DFT-PBEsol gives Ta6CN2 [P312] a formation energy of -0.9 eV per atom.
r2SCAN+SOC predicts that PtPd2Zn [Pmmm] has a formation energy of -0.3 eV per atom.
HISS+SOC gives Zn3PtGa4 [P4/mmm] a calculated band gap of 0.0 eV.
hybrid DFT (HSE06) predicts that beta-PtO2 [Pnnm] has an atomic volume of 11 Å3/atom.